Simulation summary

Calculations on the complex formed by S at the P position and an In vacancy defect in zincblende InP (space group F-43m, cubic) with HSE06 hybrid DFT (remark: S_P–v_In(+4) can rearrange into a lower defect; the host may rearrange around S_P–v_In(+4); S_P–v_In(+1) can rearrange into a lower defect; S_P–v_In can rearrange into a lower defect; at or just beyond a band edge in HSE06) yield a transition level (4+/+) above E_v of -0.08 eV and a transition level (4+/+) below E_c of 1.43 eV.

With r²SCAN with HSE06 band edges, we obtain for an O vacancy defect in rhombohedral YOF (remark: further charges may be stable) a double acceptor level (-/2-) above E_v of 6.23 eV and a double acceptor level (-/2-) below E_c of 0.41 eV.

With r²SCAN with HSE06 band edges, we obtain for O at the F position in ScRhF6 (space group R-3, rhombohedral) an acceptor ionization energy (0/-) of 2.69 eV and an acceptor level (0/-) below E_c of 1.63 eV.

With r²SCAN with HSE06 band edges, we obtain for In on Cd's site in CdZnS2 (space group P-4m2) a donor level (+/0) above E_v of 2.51 eV and a donor ionization energy (+/0) of 0.03 eV.

With r2SCAN meta-GGA, we obtain for N on O's site next to N on O's site in wurtzite ZnO (space group P63mc) a transition level (2+/-) above E_v of 0.76 eV and a double acceptor level (-/2-) above E_v of 1.50 eV.

With r2SCAN meta-GGA, we obtain for the complex formed by Na at the Zn position and a Zn vacancy defect in sphalerite (ZnS) (remark: the host may rearrange around Na_Zn–v_Zn(0); Na_Zn–v_Zn can rearrange into a lower defect) an acceptor ionization energy (0/-) of 0.24 eV.

With HSE06 hybrid DFT, we obtain for As at the Si position in ordered TiPtSn0.5Si0.5 (space group Pm, monoclinic) (crystallographic site 1b, atomic coordinates (0.62, 0.5, 0.37)) (remark: further charges may be stable) a donor level (+/0) above E_v of 1.16 eV and a donor ionization energy (+/0) of 0.28 eV.

Calculations on C at the P position in BaP10 (space group Cmc2_1, orthorhombic) (crystallographic site 4a located at 0, 0.45, 0.94) with HSE06 hybrid DFT yield a donor level (+/0) above E_v of 0.15 eV, a donor ionization energy (+/0) of 1.80 eV, an acceptor ionization energy (0/-) of 0.63 eV and an acceptor level (0/-) below E_c of 1.32 eV.

Calculations on Zn on Se's site in MgZn3Se4 (space group P-43m) with HSE06 hybrid DFT yield a double donor level (2+/+) above E_v of 1.65 eV, a double donor level (2+/+) below E_c of 0.99 eV, a donor level (+/0) above E_v of 1.75 eV, a donor ionization energy (+/0) of 0.89 eV, an acceptor ionization energy (0/-) of 2.48 eV and an acceptor level (0/-) below E_c of 0.16 eV.

Calculations on the complex formed by C at the O position and Cl at the O position in beta-Ga2O3 with r2SCAN meta-GGA (remark: C_O–Cl_O(+5) may not be converged; the host may rearrange around C_O–Cl_O(+5)) yield a transition level (5+/+) above E_v of 1.05 eV.

With HSE06 hybrid DFT, we obtain for the complex formed by a Be vacancy defect and a Be vacancy defect in bromellite (BeO) (remark: v_Be–v_Be(-3) may not be converged; v_Be–v_Be can rearrange into a lower defect) a triple acceptor level (2-/3-) above E_v of 2.89 eV and a triple acceptor level (2-/3-) below E_c of 6.69 eV.

With HSE06 hybrid DFT, we obtain for Mo at the Nb position in LiNbCl6 (space group R-3, rhombohedral) (remark: further charges may be stable; The perfect crystal gains by a distortion that a defect or a carrier set off in another calculation, so it is probably unstable at 0 K, and these numbers are for the undistorted form) a donor level (+/0) above E_v of 1.29 eV, a donor ionization energy (+/0) of 1.84 eV, an acceptor ionization energy (0/-) of 2.10 eV and an acceptor level (0/-) below E_c of 1.03 eV.

With r²SCAN with HSE06 band edges, we obtain for S at the F position in DyOF (space group R-3m, rhombohedral) (remark: further charges may be stable; 4f levels left out) a transition level (3+/+) above E_v of 1.78 eV, a transition level (3+/+) below E_c of 4.88 eV, a transition level (+/-) above E_v of 2.39 eV and a transition level (+/-) below E_c of 4.28 eV.

With HSE06 hybrid DFT, we obtain for N at the P position in zincblende GaP (space group F-43m, cubic) an acceptor ionization energy (0/-) of 2.25 eV and an acceptor level (0/-) below E_c of 0.02 eV. As measured, GaP (F-43m) has a defect level below the conduction band of 0.01 eV (for N, isoelectronic acceptor, N on P site).

Calculations on antisite S on the Bi sublattice in Bi2In4S9 (space group P-3c1, trigonal) with r²SCAN with HSE06 band edges yield a donor level (+/0) above E_v of 0.66 eV, a donor ionization energy (+/0) of 1.29 eV, an acceptor ionization energy (0/-) of 0.72 eV, an acceptor level (0/-) below E_c of 1.23 eV, a transition level (-/3-) above E_v of 1.35 eV and a transition level (-/3-) below E_c of 0.60 eV.

With PBE0, we obtain for the complex formed by In at the Hf position and Sr at the Hf position in m-HfO2 (remark: the host may rearrange around In_Hf–Sr_Hf(+2); the host may rearrange around In_Hf–Sr_Hf(0)) a transition level (2+/0) above E_v of 0.60 eV.